Simulation summary

[rev-vdW-DF2] SnZnBaSi2 (I-4m2, #119): density of states within about 0.2 eV of the Fermi energy = 0.406 states/eV per atom
[HSE06] MoSi2-type AlAu2 (I4/mmm, #139), (110) in-plane biaxial strain of +3%, no out-of-plane cell relaxation: density of states within about 0.2 eV of the Fermi energy = 0.209 states/eV per atom, avg. Fermi velocity vF = 13.17 10⁵ m/s, elastic strain energy = 25.44 meV per atom, half-trace of the in-plane stress tensor (compression negative) = 7.532 GPa
[r²SCAN+SOC] Ti5Ru (P4/mmm): density of states within about 0.2 eV of the Fermi energy = 1.274 states/eV per atom
[HSE06] AlTi2C (R3m, #160): density of states within about 0.2 eV of the Fermi energy = 0.236 states/eV per atom, avg. Fermi velocity vF = 5.691 10⁵ m/s
[r²SCAN+SOC] YMnIr2Al (I-4m2) (remark: not the ground state): density of states within about 0.2 eV of the Fermi energy = 0.517 states/eV per atom, maximum site-projected spin moment = 3.640 μB, maximum on-site orbital magnetic moment (absolute value) = 0.049 μB
[MS2] LuAs2P (Pm, #6): density of states within about 0.2 eV of the Fermi energy = 0.048 states/eV per atom
[LDA] Sr4TeSI2 (P2/m, #10): density of states within about 0.2 eV of the Fermi energy = 0.536 states/eV per atom
[r²SCAN-L] Sc4SiSe3 (I4/mmm, #139): density of states within about 0.2 eV of the Fermi energy = 0.435 states/eV per atom